Calculated properties

Q: What does SOGGA give for the neutral germanium vacancy (VGe) (site 3 of 7) in ordered Sn₀.₃Ge₀.₇ (Imm2) (30-atom simulation cell)?
A: The density of states N(E) averaged over approximately E_F ± 0.4 eV is 0.244 states/eV per atom.

Task: estimate the LDA result for Hf1 Nb1 Se2 Te2 (Cm) (remark: doubtful: the average over energy may be far from the value at the Fermi level itself, and can even change the other way).
Answer: density of states N(E) averaged over approximately E_F ± 0.4 eV 0.516 states/eV per atom

Task: estimate the rMS-RPBEl result for Hf1 S2 Ta1 Te2 (P3m1).
Answer: density of states N(E) averaged over approximately E_F ± 0.4 eV 0.437 states/eV per atom

Task: estimate the HSEsol result for the neutral oxygen vacancy (VO) (site 4 of 8) in ordered W₀.₇₅Mo₀.₂₅O₂ (Cm) (36-atom simulation cell).
Answer: density of states N(E) averaged over approximately E_F ± 0.4 eV 0.142 states/eV per atom

Task: estimate the PBEsol result for Ni substituting for Mn in MnRh2Ga (Fm-3m) (25% Ni).
Answer: density of states N(E) averaged over approximately E_F ± 0.4 eV 0.679 states/eV per atom, spin polarization near E_F 30.20 %, total spin moment per cell 14.3 μ_B and largest on-site spin moment 3.456 μ_B

Q: What does PBEsol give for Al substituting for Ni in MgNiSi3 (C2/m) (1 in 10)?
A: The density of states N(E) averaged over approximately E_F ± 0.4 eV is 0.263 states/eV per atom.

Task: estimate the HSE06 result for the neutral scandium vacancy (VSc) in B1 Ni1 Rh2 Sc1 (P4/mmm) (30-atom simulation cell).
Answer: density of states N(E) averaged over approximately E_F ± 0.4 eV 0.480 states/eV per atom

Task: estimate the v2-sregTM result for the neutral tungsten vacancy (VW) in C5 Hf2 Ta2 W1 (R-3m) (40-atom simulation cell).
Answer: density of states N(E) averaged over approximately E_F ± 0.4 eV 0.259 states/eV per atom

Q: What does HSE06 give for a neutral Ag vacancy (site 4 of 4) in Ag4Al7 (P1) (33-atom cell)?
A: The density of states N(E) averaged over approximately E_F ± 0.4 eV is 0.286 states/eV per atom.

Task: estimate the HISS result for Co3CuS8 (R-3).
Answer: density of states N(E) averaged over approximately E_F ± 0.4 eV 0.270 states/eV per atom

Q: What does PBEsol give for a silicon-on-ruthenium substitution (SiRu) in orthorhombic ruthenium diboride (6.25% Si-doped)?
A: The density of states N(E) averaged over approximately E_F ± 0.4 eV is 0.261 states/eV per atom.

Task: estimate the r2SCAN result for a platinum-on-copper substitution (PtCu) in Cu2 Ga1 Ti1 (Fm-3m) (site fraction 1/16).
Answer: density of states N(E) averaged over approximately E_F ± 0.4 eV 0.378 states/eV per atom

Task: estimate the BEEF-vdW result for an indium-on-gallium substitution (InGa) in Ga1 Rh9 W2 (P4/mmm) (site fraction 1/4).
Answer: density of states N(E) averaged over approximately E_F ± 0.4 eV 0.717 states/eV per atom

Q: What does vdW-DF3-opt1 give for a calcium-on-yttrium substitution (CaY) (site 2 of 3) in ordered Mg₀.₈Zn₀.₂Y (P4/mmm) (20% Ca-doped)?
A: The density of states N(E) averaged over approximately E_F ± 0.4 eV is 0.960 states/eV per atom.

Q: What does HSE06 give for Ag1 Pt2 Sc1 (I4/mmm)?
A: The density of states N(E) averaged over approximately E_F ± 0.4 eV is 0.272 states/eV per atom.

Task: estimate the r2SCAN result for Cu3 Mn1 Zn1 Zr1 (R3m).
Answer: density of states N(E) averaged over approximately E_F ± 0.4 eV 0.507 states/eV per atom, spin polarization near E_F -51.47 %, largest on-site spin moment 4.153 μ_B, orbital magnetic moment of the most magnetic element 0.009 μ_B and mixing enthalpy with respect to F-43m ZrMnZn₄ and F-43m ZrMnCu₄ -37.75 meV/atom